gaseous AlMe3(OMe2), name: (dimethyl ether)trimethylaluminium
functional: ωB97M-V//ωB97X-D3(BJ)
remark: not checked against measurements
vertical ionization energy: 8.93 eV
AIE: 7.84 eV
adiabatic electron affinity (optimised anion fragmented but still loosely held together): 0.58 eV